crystal, symmetry, functional, remark, result
Pd8AsP2, Cm, r²SCAN, -, resistivity times mean free path along worst axis 27.1 ×10⁻¹⁶ Ω m²
lanthanum molybdenum oxide (La2MoO6), I41/acd, r²SCAN, -, bulk over shear modulus 2.17; longitudinal sound speed 5.40 km/s; transverse sound speed 2.89 km/s; mean sound speed 3.22 km/s; Debye temperature 389 K; minimum lattice thermal conductivity 1.0 W/(m K)
LaAsO4, I41/amd, r2SCAN with spin–orbit coupling, -, valence spin splitting 0.00 meV; valence spin splitting coefficient α 0.00 eV Å; conduction spin splitting 0.00 meV; conduction spin splitting coefficient α 0.00 eV Å
CsCrVCl6, P312, r2SCAN+U+rVV10, -, mean spins with what they induce (Cr) 3 μB; mean spins with what they induce (V) 3 μB
Ce4N2Te2Se, C2/m, r2SCAN+rVV10, -, resistivity times mean free path along worst axis 239 ×10⁻¹⁶ Ω m²; spin polarisation of current -6 %
lanthanum platinum aluminum silicide (La2Pt4Al3Si), P-4m2, r²SCAN, -, "electrons per atom (filled shells, Al 3p) 2.1; band centre from the Fermi level (filled shells, Al 3p) -3.35 eV; electrons per atom (filled shells, Si 3p) 2.8; band centre from the Fermi level (filled shells, Si 3p) -3.62 eV"
SrTe2O5, P21/c, r²SCAN, -, field gradient Vzz (Sr) 3.91 ×10²¹ V/m²; field gradient's asymmetry (Sr) 0.87; quadrupole coupling size (Sr) 28.9 MHz; highest NQR line (Sr) 4.50 MHz
Ni3Al5, C2/c, r²SCAN, -, volume 12.9 Å³/atom
Sr4Pt2Cu, R-3m, r²SCAN, "metallic, and in good metals electrons carry most of the heat", bulk over shear modulus 2.37; longitudinal sound speed 3.06 km/s; transverse sound speed 1.59 km/s; mean sound speed 1.78 km/s; Debye temperature 174 K; minimum lattice thermal conductivity 0.37 W/(m K)
Rb2WBr2F4, I4/mmm, r2SCAN+U+rVV10, -, mean spins with what they induce (W) 2 μB
Na2Cl3F6, C2/c, HSE06, -, sizes of the largest moments within atomic spheres (Cl) 0.19 μB
bismuth manganese oxide (BiMnO3), P21/c, r2SCAN+U shifted to the HSE06 gap, -, refractive index at long wavelengths 2.76; electronic permittivity 7.61; refractive index at 589 nm 2.99; birefringence at long wavelengths 0.070; birefringence at 589 nm 0.259; onset of direct absorption at 1 per μm 1.67 eV
Sr2Ca2Bi2Se, I4/mmm, r2SCAN+rVV10, -, electron mass (in the ab plane) 0.14 m_e; electron mass (along c) 0.18 m_e
La2IrPdCu, P4/nmm, r²SCAN, -, field gradient Vzz (Pd) -9.15 ×10²¹ V/m²; field gradient's asymmetry (Pd) 0.00; quadrupole coupling size (Pd) 146 MHz; highest NQR line (Pd) 43.8 MHz; field gradient Vzz (Cu) 1.68 ×10²¹ V/m²; field gradient's asymmetry (Cu) 0.00
iron germanide (Fe2Ge3), P-4c2, r2SCAN shifted to the HSE06 gap, -, calculated onset above band gap 0.31 eV; onset of direct absorption at 10 per μm 0.82 eV; direct absorption at 589 nm 60 per μm; efficiency of an ideal solar cell 0.5 μm thick by direct absorption 0.6 %
HfNiZn11 intermetallic, C2/m, r²SCAN, -, volume 14.1 Å³/atom